Calculated properties

At the DFT-r2SCAN level, cleavage on the (11-20) plane of SiO2 [P3121] (α-quartz structure, a corrugated cut whose sides interlock by 1.05 Å, with O outermost on both sides) (remark: may depend on the slab's thickness) shows a largest magnetic moment on any atom after complete rigid separation of 0.49 μ_B.